Simulation summary

Formula, Space group, Theory, Result
hexagonal HfTa2, "P6_3/mmc, No. 194", r2SCAN, crystal density 15.19 g/cm^3; energy relative to competing phases 70 meV atom⁻¹; atomisation energy per atom 7.36 eV per atom; Fermi-level density of states 1.66 per eV per atom
rhombohedral Fe3O2(O2)3, "R-3m, No. 166", r2SCAN+U, crystal density 4.12 g/cm^3; energy relative to competing phases 257 meV atom⁻¹; Fermi-level density of states 0.06 per eV per atom
orthorhombic AgC3ON3, "Pbca, No. 61", r2SCAN+rVV10, crystal density 2.99 g/cm^3; energy relative to competing phases 671 meV atom⁻¹; atomisation energy per atom 5.05 eV per atom
monoclinic Ag2HgSnTe2S2, "C2, No. 5", r2SCAN+rVV10, crystal density 6.29 g/cm^3; energy relative to competing phases 59 meV atom⁻¹; atomisation energy per atom 2.92 eV per atom
triclinic SbTeSe4, "P-1, No. 2", r2SCAN+rVV10, crystal density 5.46 g/cm^3; energy relative to competing phases 82 meV atom⁻¹; atomisation energy per atom 2.73 eV per atom
Ti3Mn2Rh, P4/mmm, r2SCAN, crystal density 7.22 g/cm^3; energy relative to competing phases 11 meV atom⁻¹; atomisation energy per atom 4.74 eV per atom; Fermi-level density of states 0.45 per eV per atom
triclinic Rb3PdNb4(PO4)8, "P1, No. 1", HSE06, crystal density 3.14 g/cm^3; energy relative to competing phases 19 meV atom⁻¹
orthorhombic Hf3As2, "Pnma, No. 62", r2SCAN, crystal density 11.75 g/cm^3; energy relative to competing phases -13 meV atom⁻¹; atomisation energy per atom 5.99 eV per atom; Fermi-level density of states 0.40 per eV per atom